DFT results

RbSb in P212121, substitutional Pb impurity at the Sb site (PbSb) (7-fold site), substituted fraction x = 1/16 by SCAN0 => calculated widest band gap in the vicinity of the Fermi level 1.424 eV, calculated ε(lowest unoccupied) − ε(highest occupied) 1.424 eV, M_tot per cell 1 μB, maximum spin magnetic moment on a single atom 0.216 μB [experimental value: undoped RbSb (P212121): band gap = 0.88 eV]